Computed values

Compound	Case	Functional	Remark	Result
SiO2 (amorphous, dried, strained and exposed Si, free OH: 1.4/nm²)	surface Si atom (bonded to 4 O, and to N of the adsorbate; 1.4 Å below the adsorbate-free surface's top heavy atom) beside intact adsorbed SiH(NMe2)3, surface coverage 0.69 nm⁻²	HSE06 ΔSCF on r2SCAN+rVV10 geometries	its lab check passed, but had no case like this; one small patch, and a learned potential made the glass; the surface is metastable, as it has a lower form; at best metastable, as a reacted form is lower	Si 2p3/2 core ionization energy (relative to the vacuum level of the surface with no adsorbate, calibrated using one experimental peak) 109.21 eV; silicon 2p3/2 core-electron binding energy shift (ΔCEBE) from the same level in the substrate 0.36 eV
Si-terminated bare CoSi2(111) surface (outermost trilayer Si-Co-Si)	surface Si atom (bonded to 3 Co and 3 Si, and to Cl and Mo of the adsorbate; 0.2 Å below the adsorbate-free surface's top heavy atom) beside intact adsorbed MoCl5, surface coverage 0.91 nm⁻²	RPBE ΔSCF on r2SCAN+rVV10 geometries	its lab check passed, but had no case like this; at best metastable, as a reacted form is lower	Si 2p3/2 core-level binding energy relative to EF (calibrated against one experimental peak) 99.41 eV; silicon 2p3/2 core-electron binding energy shift (ΔCEBE) from the same level in the substrate -0.08 eV
Si(100)-p(2×2) (clean, buckled dimers)	surface Si atom (bonded to 3 Si, and to Si of the adsorbate; 0.3 Å below the adsorbate-free surface's top heavy atom; one of 3 alike) beside the adsorbed product of the step SiCl3* → SiCl2* + Cl* (earlier: Si2Cl6 dissociates at its bond to SiCl3; SiCl3 = trichlorosilyl), surface coverage 0.85 nm⁻²	PBEsol ΔSCF on r2SCAN+rVV10 geometries	its lab check passed, but had no case like this; the product may have lower forms	Si 2p3/2 core ionization energy (relative to the vacuum level of the surface with no adsorbate, calibrated using one experimental peak) 104.62 eV; silicon 2p3/2 core-electron binding energy shift (ΔCEBE) from the same level in the substrate 0.28 eV
bare β-Si3N4(0001)	surface Si atom (bonded to 3 N and H; 0.4 Å below the adsorbate-free surface's top heavy atom) beside reacted SiHMe3 (split into C2H7Si (on N and Si) and CH3 (on Si)), coverage 0.67 per nm²	HSE06 ΔSCF on r2SCAN+rVV10 geometries	its lab check passed, but had no case like this; the surface is metastable, as it has a lower form; other products may be lower	Si 2p3/2 core ionization energy (relative to the vacuum level of the surface with no adsorbate, calibrated using one experimental peak) 107.04 eV; silicon 2p3/2 core-electron binding energy shift (ΔCEBE) from the same level in the substrate 0.22 eV